First-principles data

Compound	Symmetry	Case	Theory	Remark	Result
NiAl(110) slab with one Sc atom substituted at the Ni site 0.2 Å below its Al/Ni-terminated surface	-	relaxed Sc position: off-site	BEEF-vdW on rescaled rev-vdW-DF2 geometries	the same calculation in rev-vdW-DF2 missed its lab check on pure metals	E_sub (Sc from Sc(s), Ni to FM Ni(s)) 0.43 eV; segregation energy relative to the equivalent site 4.2 Å below the surface (negative if this site is favored) -1.44 eV
reaction Ti(N(CH3)2)(NH2)(Cp)* → Ti(N(CH3)2)Cp(NH)* + H* on N/Ti-terminated TiN(100)	-	-	harmonic transition-state theory on r²SCAN+rVV10//rev-vdW-DF2	the same calculation in rev-vdW-DF2 missed its lab check on barriers	log10 k_fwd (s⁻¹) at 200 °C 3.8; log10 k_fwd (s⁻¹) at 300 °C 5.3; log10 k_fwd (s⁻¹) at 400 °C 6.4; log10 of the reverse reaction rate per site in s⁻¹ at unit coverages and 300 °C 5.7
SiO2(101) (α-cristobalite, 4.9 single silanols/nm²)	-	band of the O-H stretch of OH bonded to Hf (the 3rd highest in wavenumber of 3 such; one mode per cell) at the reacting site before the step Hf-O-H* + ZrCl4 → Hf-O-ZrCl3* + HCl (earlier: HfCl4 binds at O-H and loses Cl as HCl, then H2O replaces the grafted group's Cl with OH, releasing HCl (three times)), 1.6 nm² surface cell	PBEsol	not checked against measurements; rough, from few k-points	sum of the two in-plane components of the infrared intensity per cell 51 km/mol
pristine C54-TiSi2(001)	-	pyridine adsorbed, 1.57 nm² periodic slab, gas held at 10 Pa	transition-state theory on optB88-vdW//r²SCAN+rVV10	not checked against measurements; the slab has a lower form	log10 θ_mol,eq (fractional, non-reactive) at 250 °C -0.4
amorphous InGaZnO4 quenched at 3 K/ps	-	O atom (bonded to 1 Ga and 3 Zn; 2.51 Å from the defect) at interstitial H (charge -1; as H on metal; nearest metals Zn at 1.6 Å, Zn at 1.9 Å, In at 2.5 Å, Zn at 2.7 Å and In at 2.8 Å)	LAK on r²SCAN geometries	such values missed their lab check; a learned potential made the glass; usually not the lowest form at this charge; includes a lasting rearrangement of the glass	¹⁷O NMR quadrupolar coupling parameter C_Q 1.97 MHz
non-crystalline Ga2O3	-	Ga atom (bonded to 4 O; 2.39 Å from the defect) at an O vacancy holding two H (charge +2; as one H on metal and a hydroxyl; the missing O was bonded to 3 Ga; nearest metals Ga at 1.8 Å, Ga at 1.8 Å, Ga at 2.6 Å, Ga at 3.1 Å and Ga at 3.5 Å)	LAK on r²SCAN geometries	such values missed their lab check; a learned potential made the glass	⁷¹Ga C_Q -19.4 MHz
silicon vacancy on the Si/Ti-terminated (0001) face of Ti5Si3 in the Mn5Si3 structure	-	unreconstructed surface, lowest-energy termination	PBEsol	the same calculation in r2SCAN missed its lab check on pure metals' adatoms; uses lower magnetic states in which it wasn't relaxed	migration activation energy 2.39 eV; activation energy for diffusion (formation + migration), stoichiometric crystal at 300 °C 2.89 eV
gas-phase reaction CH3CH2SH + Si(O)(OSiH3)3 → CH2CH2SH + Si(OH)(OSiH3)3	-	second reactant: a molecular model of a non-bridging oxygen, which is an Si-O radical; surface modeled: silica	r²SCAN-D4//ωB97X-D3(BJ)	not checked against measurements	activation enthalpy at 298 K relative to the separated reactants on the doublet surface -36.8 kJ/mol
Mo2C	No. 60	vacancy-assisted ruthenium migration, Mo-site substitution plus Mo vacancy, a < c < b cell convention, element-rich limits at the elemental phases or spontaneous vacancy onset, ignoring other compounds	PBEsol on r²SCAN geometries	the same calculation in r2SCAN missed its lab check; a lower path may be missing; diffusion in real samples may be far faster	Q with thermal equilibrium vacancies (Mo-rich limit) 5.41 eV; Q with thermal equilibrium vacancies (C-rich limit) 5.10 eV
splitting of the Ge-H bond of the SiGe model compound Ge(SiH3)2(OH)-H by the F⁻ anion in water	-	with 3 extra explicit water molecules and 1 M etchant, via an associative route	r²SCAN-D4/SMD//B3LYP-D4	this method missed its lab check; no saddle was found, so a constrained structure stands in for it	G(TS1) − G(separated reactants) for Ge–F formation at 25 °C 61.7 kJ/mol
the gas-phase insertion VOCl3 + SiH2 → VO(SiH2Cl)Cl2	-	-	r²SCAN-D4//ωB97X-D3(BJ)	the same calculation in ωB97M-V missed its lab check on transition metals' reaction enthalpies; a species has a lower, rearranged form	enthalpy of reaction at 298 K -213.2 kJ/mol
gas-phase dissociative ionization e⁻ + AlH2(OMe) → AlH2 + OCH3⁺ (rearranged) + 2 e⁻	-	-	B2GP-PLYP-D3(BJ)//ωB97X-D3(BJ)	not checked against measurements	reaction threshold energy from thermochemistry at 0 K 12.14 eV
wurtzite Al0.833B0.167N, 180° domain wall, (10-10) wall plane	-	IDB* zigzag wall, one random alloy configuration, 216-site supercell	r²SCAN+rVV10	-	monodomain lattice parameter a 3.022 Å; c-axis lattice parameter (single domain) 4.840 Å
bare GaN (10-10) substrate	-	N atom (in C6H18HfN3; bonded to 2 C and Hf, and to Ga of the surface; one of 2 alike) of the adsorbed product of the step Hf(NMe2)4 → Hf(NMe2)3* + NMe2*, at a coverage of 1.01/nm²	HSE06 ΔSCF on r²SCAN+rVV10 geometries	its lab check passed, but had no case like this; the product may have lower forms	N 1s XPS binding energy referred to the vacuum level of the surface before adsorption and calibrated to a single measured peak 404.02 eV; N 1s relative binding energy (substrate line set to zero) 2.23 eV
the gas-phase dissociative ionization e⁻ + InMe3(NHMe2) → InMe3⁺ + HNMe2 + 2 e⁻	-	-	ωB97M-V//ωB97X-D3(BJ)	not checked against measurements	reaction threshold energy from thermochemistry at 0 K 8.87 eV
clean Mo(110)	-	reaction Mo(NMe2)4 → Mo(NMe2)3* + NMe2* (Mo(NMe2)4 = tetrakis(dimethylamido)molybdenum) at a full inhibitor layer of acetic acid (bound by AcOH → C2H3O* + O* + ½ H2; 3.9 per nm²), surface cell area 1.54 nm²	optB88-vdW//r²SCAN+rVV10	not checked against measurements; the inhibitors move aside, over an unknown barrier; the top may be a constrained point on the way into the layer	TS energy relative to separated reactants 0.34 eV; shift of the transition-state energy by the inhibitor, inhibited less uninhibited surface, each at its best site 4.17 eV
bare (0001) surface of α-Al2O3	-	ordered monolayer of the amine C12H27N (R-NH2 → RNH2*, R = dodecyl), 2.56 molecules per square nanometre, with 1 in the computational cell	rev-vdW-DF2	not checked against measurements	monolayer formation energy per molecule from the uncoated substrate and the vapor (negative values favorable) -2.74 eV; reaction energy per unit area relative to the uncoated surface and gas-phase molecules (negative = favorable) -7.0 eV/nm²
Rh3Te4	No. 12	r2SCAN-relaxed structure, b < c < a	r²SCAN + spin-orbit coupling	-	resistivity × mean free path (constant MFP, based on direction-averaged conductivity) 23.0 ×10⁻¹⁶ Ω m²
wurtzite AlN with 16.7% Ca and 16.7% Hf on the cation sublattice	-	film orientation (0001), +1% biaxial strain, single quasi-random Al32Ca8Hf8N48 supercell, mono-domain	LDA	not checked against measurements	e33 2.27 C m⁻²; e31 -0.69 C m⁻²; e15 -0.27 C m⁻²; clamped-film piezoelectric coefficient e31,f -2.10 C m⁻²
monoclinic (P21/c) ZrO2 with Ba on 3.12% of the cation sites and compensating vacancies on 1.56% of the O sites	-	stress-free, one quasi-random Zr31BaO63 cell	LDA	-	average clamped static dielectric constant 19.8; ε_min^S (static, smallest principal value) 16.3; middle principal static relative permittivity at fixed strain 21.0; largest principal static dielectric constant at fixed strain 22.1
monoclinic HfO2	P21/c	interstitial Co, charge +2, spin 1/2, about Ci symmetry, nucleus: Hf with 7 O at 2.05 to 2.23 Å and 1 Co at 2.53 Å, 2.53 Å from the atom with the most spin, mean of 2 alike	r²SCAN on HSE06 geometries	-	Voronoi spin population of the atom -0.004 electrons
aqueous-phase scission of the Si-C linkage by F⁻ in the SiF3-CH3 cluster representing a low-κ organosilicate dielectric	-	1 further explicit water, etchant at 1 mol/L, associative path	PBE0-D3(BJ)/SMD//B3LYP-D4	this method missed its lab check; with so few waters the separated reactants lie too high, so the etchant seems too reactive	activation free energy at 25 °C (largest rise from the reactants or any earlier minimum) 126.1 kJ/mol; log10 of the reaction rate per bond in 1/s from the Eyring equation at 25 °C with 1 M etchant -9.3
step in which adsorbed CH3CH(CH3)NCHCHO and adsorbed O react to give adsorbed CH3CH(CH3)NCHCO and adsorbed OH on Ni(111)	-	-	optB88-vdW//rev-vdW-DF2	not checked against measurements	ΔE_rxn (species adsorbed separately) -0.05 eV
clean Cu(111)	-	F atom (bonded to C; one of 4 alike) of intact adsorbed C2F4, at a coverage of 1.14/nm²	RPBE ΔSCF on r²SCAN+rVV10 geometries	not checked against measurements	F 1s CLS vs. C-bonded F in gas-phase C2F4 (WF of the adsorbate-free surface added) -4.48 eV
gas-phase reaction Pt(triaz)2 → Pt(triaz) + triaz	-	triaz: 1,3-diisopropyltriazenido	ωB97M(2)//PBE0-D3(BJ)	not checked against measurements	BDE_298 468.5 kJ/mol
a-In–Ga–Zn–O with cation ratio In:Ga:Zn = 3:1:2	-	O atom (bonded to 1 In, 1 Ga and 2 Zn; 2.79 Å from the defect) at an O vacancy holding two H (charge +2; as one H on metal and a hydroxyl; the missing O was bonded to 1 In, 1 Ga and 2 Zn; nearest metals Zn at 1.7 Å, Ga at 2.0 Å, Zn at 2.1 Å, In at 3.0 Å and Ga at 3.4 Å)	r²SCAN	such values missed their lab check; a learned potential made the glass; includes a lasting rearrangement of the glass	¹⁷O NMR quadrupolar coupling parameter C_Q -2.73 MHz; asymmetry parameter η of the electric field gradient tensor 0.81
a-In–Ga–Zn–O with cation ratio In:Ga:Zn = 2:1:1	-	O atom (bonded to 3 In and 1 Ga; 2.87 Å from the defect) at an O vacancy holding two H (charge 0; as two H on metals; the missing O was bonded to 4 In; nearest metals In at 1.9 Å, In at 2.4 Å, In at 2.6 Å, In at 3.5 Å and In at 3.6 Å)	r²SCAN	not checked against measurements; a learned potential made the glass; includes a lasting rearrangement of the glass; with the core hole its sign may differ	initial-state O 1s core-level binding energy shift relative to the O average in the defect-free film 0.70 eV; O 1s binding energy shift in the initial-state approximation, relative to the same atom without the defect 0.62 eV
surface reaction CHCHCHCHCH_ads → CHCHCHCHC_ads + H_ads on single-crystal Co(0001)	-	-	rev-vdW-DF2	-	C-H bond length in the transition state (breaking bond) 1.63 Å; magnitude of the TS imaginary frequency with the slab atoms held fixed 753 cm⁻¹; net QTAIM charge on the adsorbate in the transition state -0.99 e; ZPE correction to E_a,fwd -0.08 eV
initial complex formed between AlF3 and HCl in the gas phase before protolytic cleavage to AlClF2 and HF	-	spin singlet	ωB97X-D3(BJ)	-	r(Al–F) of the scissile bond 1.66 Å; Al-F MBO (bond broken on reaction) 1.07; r(H–Cl) of the scissile bond 1.29 Å; H-Cl MBO (bond broken on reaction) 0.93; r(Al–Cl) for the bond made in the reaction 2.46 Å; Mayer bond index of the Al-Cl bond that the reaction creates 0.42
O vacancy holding one H in amorphous In-Ga oxide (In:Ga = 1:1)	-	In–H configuration (1.74 Å), 2.60 Å between H and the closest O, charge state q = -1	r²SCAN	a learned potential made the glass; this method's wavenumbers just missed their lab check	highest harmonic vibrational frequency of H 1690 cm⁻¹; QTAIM charge of H -0.39 e
O on S's site beside a vacancy of S across the layer in free-standing monolayer 2H-MoS2	-	-	r²SCAN+rVV10	a lower bound, as the guest's own compounds aren't counted; not checked against measurements	formation energy at q = 0 under molybdenum-rich conditions with O2 gas as the oxygen source -1.24 eV; formation energy at q = 0 under sulfur-rich conditions with O2 gas as the oxygen source 1.54 eV
a-In–Ga–Zn–O with cation ratio In:Ga:Zn = 4:1:1	-	O atom (neighbours Zn at 1.98 Å (which has 5 O), In at 2.13 Å (4 O), In at 2.16 Å (6 O), In at 2.22 Å (6 O); 2.96 Å from the defect) at an O vacancy (charge 0; the missing O was bonded to 2 In, 1 Ga and 1 Zn; nearest metals Ga at 1.3 Å, In at 2.0 Å, In at 2.4 Å, Zn at 2.5 Å and In at 3.5 Å)	LAK with a full core hole on r²SCAN geometries	such values missed their lab check; a learned potential made the glass	ΔE_onset (O K-edge XAS, relative to the same atom without the defect) -0.63 eV; O K-edge XAS centroid shift vs. the same atom in the defect-free structure 0.18 eV